DFT results

| compound | space group | functional | remark | result |
|---|---|---|---|---|
| SrPd5Si2 | Immm | r2SCAN | - | V/N 17.2 Å³/atom |
| Sn5F12 | P21/c | r2SCAN | - | elastic stiffness constant C44 9.8 GPa; elastic stiffness constant C55 13.4 GPa; elastic stiffness constant C66 14.0 GPa; elastic stiffness constant C15 14.0 GPa; elastic stiffness constant C25 3.7 GPa; elastic stiffness constant C35 -0.4 GPa |
| C8H6Br4 | P-1 | r²SCAN+rVV10 | - | effective mass of holes at 5° to the a-axis 3.0 m_0; hole effective mass at 13° from the normal to the ac plane 17 m_0; hole mass 16° off the c-axis 29 m_0 |
| Nb4SnC2As | P-6m2 | r2SCAN | - | electric field gradient Vzz at Sn -26.4 ×10²¹ V/m²; (Vxx − Vyy)/Vzz at the Sn site 0.00; electric field gradient Vzz at C 0.20 ×10²¹ V/m²; (Vxx − Vyy)/Vzz at the C site 0.00; electric field gradient Vzz at As -4.17 ×10²¹ V/m²; (Vxx − Vyy)/Vzz at the As site 0.00 |
| Y4Ga12Al | Im-3m | r2SCAN | metallic, and in good metals electrons carry most of the heat | bulk modulus divided by modulus of rigidity 3.06; longitudinal sound velocity 4.20 km/s; sound velocity vT (shear mode) 2.00 km/s; Debye velocity 2.25 km/s; TD 251 K; minimum lattice thermal conductivity κ_min 0.64 W m-1 K-1 |
| MnNi5 | P-62m | r2SCAN | - | bulk modulus B0 194 GPa |
| Rh3GeB | P4/mbm | r2SCAN | - | occupation n_4d per Rh atom 8.3; barycentre of the filled part of the Rh 4d band referenced to the Fermi energy -2.97 eV; occupation n_4s per Ge atom 1.4; barycentre of the filled part of the Ge 4s band referenced to the Fermi energy -9.73 eV; occupation n_4p per Ge atom 2.5; barycentre of the filled part of the Ge 4p band referenced to the Fermi energy -4.43 eV |
| Ga2AlAsTe3 | Cm | r²SCAN+rVV10 | - | V/N 28.4 Å³/atom |
| YCuMo2O8 | P1 | r2SCAN | - | E_hull 29 meV atom⁻¹; cohesion energy 5.82 eV atom⁻¹; mass density 5.16 g/cm^3 |
| Y2Se5 | Cmcm | r²SCAN+rVV10 | - | average Bader volume of Y 14.5 Å3; average Bader volume of Se 26.3 Å3 |
| MgAgGa | I4mm | r2SCAN | - | formation energy per atom -0.10 eV atom⁻¹ |
| NiSc6S4 | Cmcm | r2SCAN | - | first-neighbor distance r(Sc–S) 2.56 Å; first-neighbor distance r(Ni–Sc) 2.59 Å |
| Tl3MnBr5 | I4/mcm | HSE06 | - | largest absolute integrated magnetization in any Mn atomic sphere 4.41 μ_B |
| Sc2HfIr3 | P4/mmm | r2SCAN | - | ρλ figure of merit along the worst transport axis 33.6 ×10⁻¹⁶ Ω m² |
| Cu2Au2Sn | P4/mbm | r2SCAN | - | formation energy per atom 0.01 eV atom⁻¹ |
| CsLiNpS3 | Cmcm | r²SCAN+rVV10 | - | V/N 26.6 Å³/atom |